Simulation summary

GaSbNP in P3m1 (on the lattice of GaAlNP) was studied in PET-OMAD-S (machine-learned potential), where its wavenumber of the lowest-lying optical phonon at the Brillouin zone centre (negative if imaginary) equals 46.04 cm-1.

tetragonal SiS2 in I-42d (-0.5% uniaxial strain along [100]) was studied in DFT-PBEsol, where its wavenumber of the lowest-lying optical phonon at the Brillouin zone centre (negative if imaginary) equals 114.8 cm-1.

In experiments on ZrO2 (cubic, Fm-3m), the thermal conductivity is 2 W/(m K) (ceramic). In experiments on ZrO2 (phase not stated), the thermal conductivity is 2 W/(m K) (273 to 1473 K) and the thermal conductivity is 2 W/(m K) (typical value). Within PET-OMat-S (machine-learned potential), rutile-type ZrO2 in P42/mnm is found to have a wavenumber of the lowest-lying optical phonon at the Brillouin zone centre (negative if imaginary) of 72.14 cm-1, an orientation-averaged phonon thermal conductivity at 300 K of 13.38 W/(m K), a lattice thermal conductivity perpendicular to the c axis at 300 K of 11.65 W/(m K), a c-axis lattice thermal conductivity at 300 K of 16.83 W/(m K) and an average κL at 300 K (isotopically pure) of 13.54 W/(m K).

Within hybrid DFT (HSE06), TaSi2 in Cmcm is found to have a wavenumber of the lowest-lying optical phonon at the Brillouin zone centre (negative if imaginary) of 70.52 cm-1.

CsTiO6Cl in P312 (+2.4% biaxial strain in the (0001) plane) was studied in DFT (r2SCAN), where its wavenumber of the lowest-lying optical phonon at the Brillouin zone centre (negative if imaginary) equals 60.28 cm-1, its average ε∞ equals 3.677 and its n∞ (orientational average) equals 1.917.

HfPd6Zn in P4/mmm (-0.75% biaxial strain in the (001) plane) was studied in DFT-PBEsol, where its wavenumber of the lowest-lying optical phonon at the Brillouin zone centre (negative if imaginary) equals 103.1 cm-1.

B8 BaO (+2% biaxial strain in the (10-10) plane) was studied in vdW-DF2, where its wavenumber of the lowest-lying optical phonon at the Brillouin zone centre (negative if imaginary) equals 67.89 cm-1.

MoNiAu2 in P4mm was studied in DFT-PBEsol, where its wavenumber of the lowest-lying optical phonon at the Brillouin zone centre (negative if imaginary) equals 64.80 cm-1.

Within MACE-MPA-0 (machine-learned potential), Zr5Hg in P4/mmm (on the lattice of Zr5Zn) is found to have a wavenumber of the lowest-lying optical phonon at the Brillouin zone centre (negative if imaginary) of 58.42 cm-1.

Hg6S3Se2Te in P3m1 (on the lattice of Cd6S3Se2Te) was studied in DFT (r2SCAN), where its wavenumber of the lowest-lying optical phonon at the Brillouin zone centre (negative if imaginary) equals 10.15 cm-1.

Y3Sc2InN6 in C2/m (+3.6% uniaxial strain along [010]) was studied in DFT (r2SCAN), where its wavenumber of the lowest-lying optical phonon at the Brillouin zone centre (negative if imaginary) equals -153.3 cm-1.

Within MACE-MPA-0 (machine-learned potential), CdZn2STe2 in I-4m2 (+3% uniaxial strain along [001], other dimensions held) is found to have a wavenumber of the lowest-lying optical phonon at the Brillouin zone centre (negative if imaginary) of 38.16 cm-1.